First-principles data

When an interstitial B atom in dimolybdenum carbide (Mo₂C) (#60) (P_B₂H₆ = P_H₂ = 1 bar, solid solution only, compounds not considered) is calculated with RPBE on rescaled r2SCAN geometries (remark: not checked against measurements), the log10 of the boron solubility (atoms per host atom) at 100 °C is -4.0.

We ran r2SCAN+rVV10 on rescaled r2SCAN geometries on an interstitial B atom in tantalum hemicarbide (Ta₂C) (#164) (P_B₂H₆ = P_H₂ = 1 bar, solid solution only, compounds not considered) (remark: not checked against measurements; beyond the dilute limit, so only a formal value) and found that its log10 of the boron solubility (atoms per host atom) at 100 °C is 2.9, its log10 of the boron solubility (atoms per host atom) at 400 °C is 3.8 and its log10 of the boron solubility (atoms per host atom) at 800 °C is 4.4.

When an interstitial B atom in titanium disilicide (TiSi₂) (#63) (P_B₂H₆ = P_H₂ = 1 bar, solid solution only, compounds not considered) is calculated with RPBE on rescaled r2SCAN geometries (remark: not checked against measurements), the log10 of the boron solubility (atoms per host atom) at 100 °C is -24.4, the log10 of the boron solubility (atoms per host atom) at 400 °C is -11.5 and the log10 of the boron solubility (atoms per host atom) at 800 °C is -5.5.

When interstitial B in RuO2 (P42/mnm) (under 1 bar each of B2H6 and H2, if no compound forms) is calculated with DFT-r2SCAN (remark: not checked against measurements; run without spin, though r2SCAN would give the crystal moments; beyond the dilute limit, so only a formal value), the log10 of the boron solubility (atoms per host atom) at 100 °C is 33.3, the log10 of the boron solubility (atoms per host atom) at 400 °C is 20.5 and the log10 of the boron solubility (atoms per host atom) at 800 °C is 14.7.

When interstitial B in Hf (P63/mmc) (under 1 bar each of B2H6 and H2, if no compound forms) is calculated with r2SCAN+rVV10 on rescaled r2SCAN geometries (remark: the same calculation in r2SCAN missed its lab check on heats of solution; beyond the dilute limit, so only a formal value), the log10 of the boron solubility (atoms per host atom) at 100 °C is 15.8, the log10 of the boron solubility (atoms per host atom) at 400 °C is 11.1 and the log10 of the boron solubility (atoms per host atom) at 800 °C is 9.0.